Calculations on Si–N bond cleavage in the silicon nitride cluster model Si(OH)3-N(SiH3)2 by two HF molecules in aqueous solution (explicit solvation by 3 extra waters, 1 molar etchant in preassociated form, associative channel) with ωB97M-V/SMD//B3LYP-D4 (remark: this method missed its lab check) yield a Gibbs energy ΔG of the post-reactive complex relative to the reactants at infinite separation (25 °C) of -24.4 kJ mol⁻¹.

With PBEsol on HSE06 geometries, we obtain for the point defect Ni_Si in zincblende SiGe [No. 216] (an ordered alloy, charge -1, spin 1/2, about Cs symmetry, nucleus: Si with 4 Ge at 2.40 to 2.43 Å, 3.71 Å from the atom with the most spin, mean of 2 alike) (remark: not the lowest state that a search found; not HSE06's ground state) an integrated spin magnetization in the atom's Voronoi volume of 0.016 electrons.

With LAK on r2SCAN geometries, we obtain for an O atom (bonded to 1 In and 2 Ga; 3.44 Å from the defect) at interstitial H (charge +1; as a hydroxyl; nearest metals Ga at 2.4 Å, Ga at 2.5 Å, In at 2.5 Å, Ga at 2.6 Å and In at 2.8 Å) in amorphous indium gallium oxide with an atomic In:Ga ratio of 1:2 (remark: such values missed their lab check; a learned potential made the glass) a ¹⁷O NMR quadrupolar coupling parameter C_Q of -4.79 MHz.

With CCSD(T)//ωB97X-D3(BJ), we obtain for the vapor-phase conversion of TiHI3 and SiH4 into TiH2I2 and SiH3I by exchange of ligands (remark: not checked against measurements; the saddle lies below the separated products; its basis overbinds saddles with such heavy atoms, so the barrier is probably too low) a ΔH‡(298 K) relative to separated reactants on the singlet surface of 72.1 kJ mol⁻¹.

With LAK on r2SCAN geometries, we obtain for a Zn atom (bonded to 4 O; 3.71 Å from the defect) at an O vacancy (charge +2; the missing O was bonded to 1 In and 3 Zn; nearest metals Zn at 2.2 Å, In at 2.3 Å, Zn at 2.3 Å, Zn at 2.9 Å and Zn at 3.7 Å) in amorphous In-Ga-Zn oxide (In:Ga:Zn = 5:1:6) (remark: such values missed their lab check; a learned potential made the glass; includes a lasting rearrangement of the glass) a ⁶⁷Zn quadrupolar coupling constant C_Q of -21.4 MHz.

With r2SCAN+rVV10, we obtain for the removal of one surface atom as Rh(g) on initially bare Rh(100), after adsorbing 0.9 N per nm² (1.15 nm² cell) (remark: not checked against measurements; an upper bound; its electronic state is in doubt) an energy required for removal at the least strongly held site found, any ligands being taken from the surface of 6.37 eV.

With HISS, we obtain for F on O's site in amorphous In-Ga-Zn oxide (In:Ga:Zn = 1:1:2) (at an O site originally bonded to Ga at 1.82 Å, Zn at 1.96 Å, Zn at 1.97 Å) (remark: a learned potential made the glass; not checked against measurements; one site in one model) a Fermi level, counted upwards from the conduction band minimum, at which the ion takes two electrons and parts into a neutral O vacancy and a distant ion (charge +1) of 0.14 eV.

Calculations on the reaction SiH4* → SiH3* + H* on Si-terminated IrSi(011) (axes b < a < c) precovered with 8.9 Cl per nm² (1.57 nm² cell) with harmonic transition-state theory on optB88-vdW//rev-vdW-DF2 (remark: the same calculation in rev-vdW-DF2 missed its lab check on clean surfaces' barriers) yield a decadic logarithm of the forward rate coefficient in s⁻¹ at 200 °C of 4.0, a decadic logarithm of the forward rate coefficient in s⁻¹ at 300 °C of 5.0, a decadic logarithm of the forward rate coefficient in s⁻¹ at 400 °C of 5.7 and a log10 of the reverse reaction rate per site in s⁻¹ at unit coverages and 300 °C of -1.6.

With transition-state theory with Eckart tunneling on PBE0-D3(BJ)//ωB97X-D3(BJ), we obtain for the gas-phase reaction CpIn + HI → InI + C5H6 (remark: the same calculation in ωB97M-V missed its lab check on rates) a base-10 logarithm of the limiting high-pressure rate constant k_∞ in cm³ molecule⁻¹ s⁻¹ at 100 °C of -15.4, a base-10 logarithm of the limiting high-pressure rate constant k_∞ in cm³ molecule⁻¹ s⁻¹ at 200 °C of -14.9, a base-10 logarithm of the limiting high-pressure rate constant k_∞ in cm³ molecule⁻¹ s⁻¹ at 300 °C of -14.5 and a base-10 logarithm of the limiting high-pressure rate constant k_∞ in cm³ molecule⁻¹ s⁻¹ at 400 °C of -14.2.

With r2SCAN on HSE06 geometries, we obtain for the point defect W_Hf in polar orthorhombic HfO2 [No. 29] (charge -1, spin 3/2, about C1 symmetry, nucleus: Hf with 7 O at 2.04 to 2.23 Å, 3.41 Å from the atom with the most spin) (remark: hardly checked against measurements for such a metal; the electron may be partly the host's own; the isotropic part lacks core polarization) an isotropic hyperfine coupling constant of ¹⁷⁷Hf of 4.00 MHz and a ¹⁷⁷Hf anisotropic hyperfine parameter b (A∥ = a + 2b) of 0.17 MHz.

Calculations on Zn_In-Zr_In in cubic In2O3 (most stable configuration of each charge state) with DD-r2SCAN (remark: the pair may not be bound; not checked against measurements) yield a relaxation volume for q = +2, E_F at the VBM of -0.4 Å^3 and a defect relaxation volume in charge state +2 at E_F = E_CBM of 11.0 Å^3.

With RPBE//rev-vdW-DF2, we obtain for the reaction MoCp(CO)2(NO)* + O* → Mo(cyclo[CCHCHCHCH])(CO)2(NO)* + OH* on Mo(321) precovered with 10.8 O per nm² (slab cell with a surface area of 1.67 nm²) (remark: the clean surface's cell may differ in width) a difference in gas-referenced transition-state energy between the covered and clean surfaces (covered − clean) of 4.64 eV.